DFT results

We ran MACE-MPA-0 (machine-learned potential) on HfGeO4 (Cm) (remark: without LO-TO splitting) and found that its highest phonon wavenumber at q = 0 (without LO–TO splitting) is 895 1/cm.
We ran GGA-PBEsol on IrCo2 (Fd-3m) and found that its atomic volume is 11.8 Å³/atom.
When NiYGe2 (Cmcm) (under biaxial strain of +3% in the (010) plane) is calculated with PET-OMAD-S (machine-learned potential), the elastic strain energy is 10.83 meV/atom and the average in-plane stress (tensile positive) is 3.408 GPa.
As measured, CdGeP2 (chalcopyrite, I-42d) has a density of 4.626 g/cm³ (single crystal, directly measured density). We ran r²SCAN on CdGeP2 (P-4m2) and found that its mass density is 4.556 g/cm^3, its average nearest-neighbour interatomic distance is 2.410 Å, its unit cell dimension a is 3.888 Å, its cell length c is 5.955 Å and its average Ge-site bond length (4 nearest neighbors) is 2.369 Å.